First-principles data

SiC (space group P6₃mc), substitutional Zr on the Si site at the (6,2) double Shockley stacking fault on the (0001) plane, 4H phase, Zhdanov symbol read toward the Si-terminated face, defect charge 0, with respect to its quasi-cubic bulk site by r²SCAN (VASP) (remark: not checked against measurements) => site energy E_site in cubic (ABC) stacking at a distance of 0.9 Å from the central plane of the fault in the anion-face direction 0.218 eV, site energy ΔE in a cubic stacking environment, 1.6 Å from the centre of the planar defect towards the cation-terminated face 0.217 eV, site energy E_site in cubic (ABC) stacking at a distance of 3.5 Å from the central plane of the fault in the anion-face direction 0.228 eV, site energy ΔE in a cubic stacking environment, 4.1 Å from the centre of the planar defect towards the cation-terminated face 0.211 eV, relative defect energy ΔE at a hexagonal (h) site 13.5 Å from the fault mid-plane towards the anion-polar face 0.251 eV
GaAs (space group F4̄3m), Be_Ga at the (110) APB, laterally shifted from the ideal geometry, q = -1, referenced to the corresponding bulk site by r²SCAN (VASP) (remark: not checked against measurements) => relative energy of the site adjacent to 1 Ga and 3 As atoms at a distance of 0.9 Å from the middle of the fault 0.281 eV, site energy ΔE for 4-fold As coordination, 3.0 Å from the central plane of the planar defect 0.008 eV, site energy ΔE for 4-fold As coordination, 5.0 Å from the central plane of the planar defect -0.004 eV, site energy ΔE for 4-fold As coordination, 7.0 Å from the central plane of the planar defect 0.015 eV
Si (space group P6₃/mmc), substitutional C on the Si site at the I3 (T2) (0001) stacking fault, charge q = 0, vs. the same site in the bulk crystal by r²SCAN (VASP) (remark: not checked against measurements) => relative energy of the site with local hexagonal stacking at a distance of 1.2 Å from the middle of the fault -0.021 eV, site energy at 2.0 Å from the fault center (cubic stacking) -0.055 eV, site energy at 4.3 Å from the fault center (cubic stacking) -0.055 eV, relative energy of the site with local hexagonal stacking at a distance of 5.1 Å from the middle of the fault -0.005 eV, relative energy of the site with local hexagonal stacking at a distance of 13.8 Å from the middle of the fault 0.000 eV
Ge (space group Fd-3m), Te on Ge's site at the intrinsic stacking fault on (111), charge 0, relative to its site in the bulk by HSE06 on r²SCAN geometries (VASP) (remark: not checked against measurements; the reference site may not be converged; the charge may not stay on the guest; a lower structure may be missing) => relative energy of the site with local hexagonal stacking at a distance of 0.4 Å from the middle of the fault -0.390 eV, relative energy of the site with local hexagonal stacking at a distance of 2.9 Å from the middle of the fault -0.078 eV